Formula	Case	Method	Cu-Cu bond length (min) [Å]	Maximum Cu–Cu bond length [Å]	Shortest surface–adsorbate Cu–C distance [Å]	Longest surface–adsorbate Cu–C bond [Å]
pristine copper (100) substrate	surface Cu atom (bonded to 8 Cu, and to 2 C of the adsorbate; 0.2 Å above the adsorbate-free surface's top heavy atom) beside intact adsorbed hexafluoroacetylacetone (enol), at a coverage of 0.99/nm²	r2SCAN+rVV10	2.48	2.69	2.24	2.28